rev-vdW-DF2 predicts that AlHI(ads) → AlH(ads) + I(ads) on Al/Cu-terminated η2-CuAl(001) in the b < c < a axis setting has a r(Al···I) of the scissile bond in the transition structure of 3.19 Å, a modulus of the imaginary harmonic frequency of the transition structure on a rigid slab of 37 cm-1, a transition-state net Bader charge of the adsorbate of -0.72 e and a ZPE correction to Ea,fwd of -0.01 eV.